Computed values

willemite-II Si3N4 (I-43d) by TPSS (remark: doubtful: it includes the strain energy of another functional's geometry) → energy relative to the P31c phase 89.89 meV per atom
spinel Sn3N4 (Fd-3m) by r2SCAN+D3(BJ) (remark: doubtful: it includes the strain energy of another functional's geometry) → energy relative to the P31c phase -165.7 meV per atom